a parallel bilayer of CdI2-type ZnCl2 on HfS2 in AbC CaB stacking (stacking sequence read from the bottom up, capital letters denote anions, lattice-matched by strain) was studied in LDA (remark: not checked against measurements), where its ΔE relative to AbC AbC stacking equals 49.49 meV per unit cell, its interlayer distance between facing atomic planes equals 3.497 Å and its potential step ΔV (upper minus lower vacuum) equals 133.5 mV.
Within r²SCAN+rVV10, the ZrSSe-over-PtSe₂ heterostructure (S-Zr-Se upward) with a top-layer displacement of 7/12 along the long cell diagonal relative to AbC CaB stacking (sites lettered from the bottom, anions upper-case, strained to a shared lattice, AbC AbC at 1/3) (remark: not checked against measurements) is found to have a ΔE relative to AbC AbC stacking of 23.04 meV per unit cell, an interlayer distance between facing atomic planes of 3.162 Å and a potential step ΔV (upper minus lower vacuum) of -103.1 mV.
a bilayer of ZrSSe (S-Zr-Se from the bottom) on SnSe2 with its upper layer shifted 1/6 of the cell's long diagonal from AbC CaB stacking (sites lettered from the bottom, anions in capitals, strained to a common lattice, AbC AbC is at 1/3) was studied in r²SCAN+rVV10 (remark: not checked against measurements), where its ΔE relative to AbC AbC stacking equals 46.13 meV per unit cell, its interlayer distance between facing atomic planes equals 3.431 Å and its potential step ΔV (upper minus lower vacuum) equals -150.2 mV.
Within rev-vdW-DF2, a bilayer of BiTeI (I-Bi-Te from the bottom) on BiTeI (Te-Bi-I from the bottom) in AbC CaB stacking (site letters run upward through the stack, cations lowercase and anions uppercase) (remark: not checked against measurements; sensitive to the choice of valence shells) is found to have a ΔE relative to AbC AbC stacking of 80.22 meV per unit cell and an interlayer distance between facing atomic planes of 3.985 Å.
parallel bilayer of ZnBr₂ in the CdI₂ structure on SnS₂, stacking AbC–BcA (stacking sequence read from the bottom up, capital letters denote anions, lattice-matched by strain) was studied in optB86b-vdW (remark: not checked against measurements; sensitive to the choice of valence shells), where its ΔE relative to AbC AbC stacking equals 6.28 meV per unit cell and its interlayer distance between facing atomic planes equals 3.168 Å.
Within r²SCAN+rVV10, a bilayer of BiTeBr (Br-Bi-Te from the bottom) on BiTeBr (Te-Bi-Br from the bottom) in AbC BcA stacking (site letters run upward through the stack, cations lowercase and anions uppercase) (remark: not checked against measurements) is found to have a ΔE relative to AbC AbC stacking of -1.38 meV per unit cell, an interlayer distance between facing atomic planes of 2.986 Å, an interlayer shear frequency ωS in the rigid-layer model of 12.0 cm-1 and an interlayer breathing mode frequency in the rigid-layer approximation of 21.8 cm-1.
Within optB86b-vdW, SnSSe on ZrS₂ with the Se plane at the interface (Se-Sn-S upward), midway between AbC AbC and AbC BcA stacking (stacking sequence read from the bottom up, capital letters denote anions, lattice-matched by strain) (remark: not checked against measurements; sensitive to the choice of valence shells) is found to have a ΔE relative to AbC AbC stacking of 20.20 meV per unit cell and an interlayer distance between facing atomic planes of 3.132 Å.
Within optB86b-vdW, a parallel bilayer of CdI2-type CaCl2 in AbC CaB stacking (site letters run upward through the stack, cations lowercase and anions uppercase) (remark: not checked against measurements) is found to have a ΔE relative to AbC AbC stacking of 63.29 meV per unit cell and an interlayer distance between facing atomic planes of 3.647 Å.
Within rev-vdW-DF2, a bilayer of ZrSSe (S-Zr-Se from the bottom) midway between AbC AbC and AbC BcA stacking (site letters run upward through the stack, cations lowercase and anions uppercase) (remark: not checked against measurements; sensitive to the choice of valence shells) is found to have a ΔE relative to AbC AbC stacking of 30.07 meV per unit cell and an interlayer distance between facing atomic planes of 3.115 Å.
Within optB86b-vdW, a parallel bilayer of CdI2-type PbBr2 midway between AbC AbC and AbC BcA stacking (site letters run upward through the stack, cations lowercase and anions uppercase) (remark: not checked against measurements; sensitive to the choice of valence shells) is found to have a ΔE relative to AbC AbC stacking of 21.34 meV per unit cell and an interlayer distance between facing atomic planes of 3.131 Å.